DFT results

LAK on r2SCAN geometries run on low-density a-InGaZnO4 (ρ = 4.75 g/cm³), In atom (bonded to 5 O; 3.46 Å from the defect) at an O vacancy holding one H (charge +1; as H on metal; the missing O was bonded to 2 In and 1 Ga; nearest metals Ga at 1.8 Å, In at 2.3 Å, In at 2.7 Å, Zn at 3.2 Å and In at 3.5 Å) (remark: such values missed their lab check, which had only other elements; a learned potential made the glass) finished: quadrupole coupling C_Q of ¹¹⁵In = -123 MHz